Formula	Space group	Functional	Result
rhombohedral HgHfS2 (mercury hafnium sulfide)	R3m	r2SCAN+rVV10	Hg 5d PDOS per atom integrated over occupied states 10; mercury 5d band centre (filled states only, valence band top at zero) -5.07 eV; Hf 5d PDOS per atom integrated over occupied states 2.6; S 3p PDOS per atom integrated over occupied states 4.6; sulfur 3p band centre (filled states only, valence band top at zero) -3.56 eV
cubic K2UTaO6 (potassium uranium tantalum oxide)	Fm-3m	r2SCAN+U	Ta 5d PDOS per atom integrated over occupied states 2.3; tantalum 5d band centre (filled states only, valence band top at zero) -4.21 eV; O 2p PDOS per atom integrated over occupied states 4.8; oxygen 2p band centre (filled states only, valence band top at zero) -2.78 eV
orthorhombic nickel manganite	Fdd2	r2SCAN+U	Ni 3d PDOS per atom integrated over occupied states 8.1; nickel 3d band centre (filled states only, valence band top at zero) -3.76 eV; Mn 3d PDOS per atom integrated over occupied states 4.9; manganese 3d band centre (filled states only, valence band top at zero) -3.73 eV; O 2p PDOS per atom integrated over occupied states 5.1; oxygen 2p band centre (filled states only, valence band top at zero) -3.80 eV
Ac3NpN4	Pmn21	r2SCAN	Ac 6d PDOS per atom integrated over occupied states 1.4; occupied Ac 6d band center relative to the Fermi level -3.02 eV; Ac 5f PDOS per atom integrated over occupied states 0.3; occupied Ac 5f band center relative to the Fermi level -2.81 eV; Np 6d PDOS per atom integrated over occupied states 1.8; occupied Np 6d band center relative to the Fermi level -3.09 eV
monoclinic Cs3Ce2PuSe6 (cesium cerium plutonium selenide)	C2/m	r2SCAN+rVV10	Cs 5p PDOS per atom integrated over occupied states 6.0; cesium 5p band centre (filled states only, valence band top at zero) -9.48 eV; Ce 5d PDOS per atom integrated over occupied states 1.7; Ce 4f PDOS per atom integrated over occupied states 1.2; cerium 4f band centre (filled states only, valence band top at zero) -0.24 eV; Pu 6d PDOS per atom integrated over occupied states 2.0
orthorhombic BaCsPO4	Pnma	r2SCAN	O 2p PDOS per atom integrated over occupied states 5.2; oxygen 2p band centre (filled states only, valence band top at zero) -1.97 eV
triclinic C7H7ClN4O	P-1	r2SCAN+rVV10	C 2p PDOS per atom integrated over occupied states 2.7; carbon 2p band centre (filled states only, valence band top at zero) -5.34 eV; H 1s PDOS per atom integrated over occupied states 0.7; hydrogen 1s band centre (filled states only, valence band top at zero) -5.39 eV; O 2p PDOS per atom integrated over occupied states 4.3; oxygen 2p band centre (filled states only, valence band top at zero) -4.81 eV
rhombohedral intermetallic Hf2Au2Zn15	R-3m	r2SCAN	Hf 5d PDOS per atom integrated over occupied states 3.8; occupied Hf 5d band center relative to the Fermi level -2.14 eV; Au 5d PDOS per atom integrated over occupied states 9.7; occupied Au 5d band center relative to the Fermi level -5.20 eV; Zn 3d PDOS per atom integrated over occupied states 10; occupied Zn 3d band center relative to the Fermi level -7.91 eV
hexagonal Mn2SbAs	P-6m2	r2SCAN	Mn 3d PDOS per atom integrated over occupied states 5.5; occupied Mn 3d band center relative to the Fermi level -3.49 eV; Sb 5s PDOS per atom integrated over occupied states 1.8; occupied Sb 5s band center relative to the Fermi level -9.84 eV; Sb 5p PDOS per atom integrated over occupied states 3.8; occupied Sb 5p band center relative to the Fermi level -3.38 eV
CaAuGaAl	Cmc21	r2SCAN	Al 3p PDOS per atom integrated over occupied states 2.5; occupied Al 3p band center relative to the Fermi level -3.04 eV
K4Pu3SbS8	R-3m	r2SCAN+rVV10	K 3p PDOS per atom integrated over occupied states 6.0; potassium 3p band centre (filled states only, valence band top at zero) -14.19 eV; Pu 6d PDOS per atom integrated over occupied states 2.0; Pu 5f PDOS per atom integrated over occupied states 5.3; plutonium 5f band centre (filled states only, valence band top at zero) -0.63 eV; Sb 5s PDOS per atom integrated over occupied states 1.9
triclinic KCu2PdBr8 (potassium copper palladium bromide)	P-1	r2SCAN+U+rVV10	K 3p PDOS per atom integrated over occupied states 6.0; occupied K 3p band center relative to the Fermi level -12.95 eV; Cu 3d PDOS per atom integrated over occupied states 9.6; occupied Cu 3d band center relative to the Fermi level -3.16 eV; Pd 4d PDOS per atom integrated over occupied states 8.7; occupied Pd 4d band center relative to the Fermi level -3.34 eV
monoclinic C10H8N4O2	P21/c	r2SCAN+rVV10	C 2p PDOS per atom integrated over occupied states 2.5; carbon 2p band centre (filled states only, valence band top at zero) -5.13 eV; H 1s PDOS per atom integrated over occupied states 0.7; hydrogen 1s band centre (filled states only, valence band top at zero) -5.39 eV; O 2p PDOS per atom integrated over occupied states 4.1; oxygen 2p band centre (filled states only, valence band top at zero) -4.74 eV
tetragonal intermetallic CrPt6Ga	P4/mmm	r2SCAN	Cr 3d PDOS per atom integrated over occupied states 4.9; occupied Cr 3d band center relative to the Fermi level -2.06 eV; Pt 5d PDOS per atom integrated over occupied states 8.9; occupied Pt 5d band center relative to the Fermi level -3.60 eV; Ga 4s PDOS per atom integrated over occupied states 1.2; occupied Ga 4s band center relative to the Fermi level -7.19 eV
triclinic C10H18Cu2N4O10	P-1	r2SCAN+rVV10	C 2p PDOS per atom integrated over occupied states 2.3; carbon 2p band centre (filled states only, valence band top at zero) -5.73 eV; O 2p PDOS per atom integrated over occupied states 4.8; oxygen 2p band centre (filled states only, valence band top at zero) -4.03 eV
orthorhombic intermetallic Sr2Ag3Au	Fmmm	r2SCAN	Ag 4d PDOS per atom integrated over occupied states 9.9; occupied Ag 4d band center relative to the Fermi level -4.97 eV; Au 5d PDOS per atom integrated over occupied states 9.9; occupied Au 5d band center relative to the Fermi level -4.47 eV
Zr3Pt2AuAl3	P-62m	r2SCAN	Al 3p PDOS per atom integrated over occupied states 2.5; occupied Al 3p band center relative to the Fermi level -3.38 eV
La2RhSi	Amm2	r2SCAN	Si 3p PDOS per atom integrated over occupied states 2.9; occupied Si 3p band center relative to the Fermi level -2.25 eV
orthorhombic intermetallic LaAuGa2	Cmcm	r2SCAN	La 5d PDOS per atom integrated over occupied states 2.3; occupied La 5d band center relative to the Fermi level -2.88 eV; La 4f PDOS per atom integrated over occupied states 0.2; occupied La 4f band center relative to the Fermi level -2.08 eV; Au 5d PDOS per atom integrated over occupied states 9.5; occupied Au 5d band center relative to the Fermi level -5.20 eV
rhombohedral La4ON2	R-3m	r2SCAN+rVV10	La 5d PDOS per atom integrated over occupied states 1.7; occupied La 5d band center relative to the Fermi level -2.27 eV; La 4f PDOS per atom integrated over occupied states 0.2; occupied La 4f band center relative to the Fermi level -2.37 eV; O 2p PDOS per atom integrated over occupied states 4.8; occupied O 2p band center relative to the Fermi level -4.85 eV
cubic MgIn5Se8 (magnesium indium selenide)	F-43m	r2SCAN+rVV10	In 5s PDOS per atom integrated over occupied states 1.1; occupied In 5s band center relative to the Fermi level -7.05 eV; In 5p PDOS per atom integrated over occupied states 1.6; Se 4p PDOS per atom integrated over occupied states 4.6; occupied Se 4p band center relative to the Fermi level -3.90 eV
monoclinic InAgTeSe	Cc	r2SCAN+rVV10	Ag 4d PDOS per atom integrated over occupied states 9.9; silver 4d band centre (filled states only, valence band top at zero) -3.59 eV; In 5s PDOS per atom integrated over occupied states 1.1; indium 5s band centre (filled states only, valence band top at zero) -6.22 eV; In 5p PDOS per atom integrated over occupied states 1.6; Te 5s PDOS per atom integrated over occupied states 1.7
rhombohedral intermetallic La2YCu9	R-3m	r2SCAN	Cu 3d PDOS per atom integrated over occupied states 9.7; occupied Cu 3d band center relative to the Fermi level -3.22 eV
monoclinic intermetallic Sr5IrAg	C2/c	r2SCAN	Ir 5d PDOS per atom integrated over occupied states 9.0; occupied Ir 5d band center relative to the Fermi level -1.81 eV; Ag 4d PDOS per atom integrated over occupied states 9.9; occupied Ag 4d band center relative to the Fermi level -4.96 eV
orthorhombic TmMnGe (thulium manganese germanide)	Pnma	r2SCAN	Ge 4p PDOS per atom integrated over occupied states 3.4; occupied Ge 4p band center relative to the Fermi level -2.90 eV
orthorhombic Y3CO2	Immm	r2SCAN	Y 4d PDOS per atom integrated over occupied states 1.7; occupied Y 4d band center relative to the Fermi level -3.89 eV; C 2p PDOS per atom integrated over occupied states 3.4; occupied C 2p band center relative to the Fermi level -2.53 eV; O 2p PDOS per atom integrated over occupied states 4.9; occupied O 2p band center relative to the Fermi level -6.02 eV
orthorhombic intermetallic Ti5Rh6Pd	Immm	r2SCAN	Ti 3d PDOS per atom integrated over occupied states 2.7; occupied Ti 3d band center relative to the Fermi level -2.86 eV; Rh 4d PDOS per atom integrated over occupied states 8.3; occupied Rh 4d band center relative to the Fermi level -3.32 eV; Pd 4d PDOS per atom integrated over occupied states 9.2; occupied Pd 4d band center relative to the Fermi level -3.55 eV
monoclinic Rb3YSc2Se6 (rubidium yttrium scandium selenide)	C2/m	r2SCAN+rVV10	Rb 4p PDOS per atom integrated over occupied states 6.0; rubidium 4p band centre (filled states only, valence band top at zero) -10.81 eV; Y 4d PDOS per atom integrated over occupied states 1.8; Sc 3d PDOS per atom integrated over occupied states 1.6; Se 4p PDOS per atom integrated over occupied states 4.9; selenium 4p band centre (filled states only, valence band top at zero) -1.77 eV
tetragonal intermetallic SrCoZn2Ga	P4/mmm	r2SCAN	Co 3d PDOS per atom integrated over occupied states 8.1; occupied Co 3d band center relative to the Fermi level -2.15 eV; Zn 3d PDOS per atom integrated over occupied states 10; occupied Zn 3d band center relative to the Fermi level -7.38 eV; Ga 4s PDOS per atom integrated over occupied states 1.5; occupied Ga 4s band center relative to the Fermi level -6.46 eV
orthorhombic Ba2AuP3 (barium gold phosphide)	Fmmm	r2SCAN+rVV10	Ba 5p PDOS per atom integrated over occupied states 6.0; occupied Ba 5p band center relative to the Fermi level -13.33 eV; Au 5d PDOS per atom integrated over occupied states 9.5; occupied Au 5d band center relative to the Fermi level -5.12 eV; P 3p PDOS per atom integrated over occupied states 4.1; occupied P 3p band center relative to the Fermi level -2.69 eV
tetragonal intermetallic FePd15Cu4	P4/mmm	r2SCAN	Fe 3d PDOS per atom integrated over occupied states 6.3; occupied Fe 3d band center relative to the Fermi level -4.10 eV; Pd 4d PDOS per atom integrated over occupied states 9.3; occupied Pd 4d band center relative to the Fermi level -2.73 eV; Cu 3d PDOS per atom integrated over occupied states 9.8; occupied Cu 3d band center relative to the Fermi level -2.09 eV
orthorhombic intermetallic CoNiPt2	Pmmm	r2SCAN	Co 3d PDOS per atom integrated over occupied states 7.6; occupied Co 3d band center relative to the Fermi level -2.83 eV; Ni 3d PDOS per atom integrated over occupied states 8.7; occupied Ni 3d band center relative to the Fermi level -2.08 eV; Pt 5d PDOS per atom integrated over occupied states 9.0; occupied Pt 5d band center relative to the Fermi level -3.75 eV